## α-cristobalite SiO2(101) surface with 4.9 single silanol groups per nm², loss peak (mostly the antisymmetric deformation of CH3 bonded to Si) in the infrared difference spectrum (after less before, reacting groups only, field normal to the surface, 20 cm-1 line width) of the step O-SiMe3* + ZrCl4 → O-ZrCl3* + SiMe3Cl (earlier: SiMe3(NMe2) binds at O-H and loses NMe2 as HNMe2), 1.6 nm² cell
r2SCAN+rVV10 results
remark: such values missed their lab check in r2SCAN+rVV10; the product may have lower forms
harmonic wavenumber: 1464 cm-1